Task: estimate the r2SCAN+rVV10 with HSE06 band edges result for a MoO2(101) (P42/mnm) contact on CdZnTe2(100) (P-4m2) [zincblende (110)] (remark: this method failed a lab check: a barrier's change between two metals on one substrate).
Answer: electron barrier 0.82 eV and hole barrier 0.70 eV

Task: estimate the r2SCAN+rVV10 with HSE06 band edges result for a ScSb(100) (Fm-3m) contact on LaCuOSe(102) (P4/nmm) (remark: this method failed a lab check: a barrier's change between two metals on one substrate).
Answer: electron barrier 1.63 eV and hole barrier 1.00 eV

Task: estimate the r2SCAN+rVV10 with HSE06 band edges result for a Co2Si(100) (Pnma) contact on Ca3SiO(110) (Pnma) (remark: this method failed a lab check: a barrier's change between two metals on one substrate).
Answer: electron barrier 0.88 eV and hole barrier -0.33 eV

Q: What does r2SCAN with HSE06 band edges give for the LuSi/Si(110) metal-semiconductor junction, with As segregation (remark: this method failed its lab check)?
A: The electron barrier is 0.29 eV and the hole barrier is 0.83 eV.